Calculated properties

With optB88-vdW, we obtain for SnSSe (Cm) a calculated Eg (direct) of 0.736 eV.